Calculated properties

r²SCAN gives Tl3Mn2VSe6 (C2/m, no. 12) a saturation magnetic polarisation J_s of 0.42 T and a spin polarization at E_F of 88 %. r²SCAN predicts that Sr5Au2Bi (I4/mcm) has a saturation magnetic polarisation J_s of 0.016 T and a spin polarization at E_F of 19 %. r2SCAN+U predicts that KTl2PuF6 (P-1, no. 2) has a saturation magnetic polarisation J_s of 0.28 T. r²SCAN predicts that CuMn2S4 (Fd-3m, no. 227) has a saturation magnetic polarisation J_s of 0.67 T and a spin polarization at E_F of 100 %. r²SCAN gives CaLa5Sn3 (P63/mcm) a saturation magnetic polarisation J_s of 0.14 T and a spin polarization at E_F of -24 %. r²SCAN gives Y3FeB7 (Cmcm) a saturation magnetic polarisation J_s of 0.054 T and a spin polarization at E_F of -10 %. r²SCAN gives Sr10CuRu4O20 (I4/m, no. 87) a saturation magnetic polarisation J_s of 0.024 T. r²SCAN predicts that U2Cr30P19 (P-6, no. 174) has a saturation magnetic polarisation J_s of 0.12 T and a spin polarization at E_F of 9 %.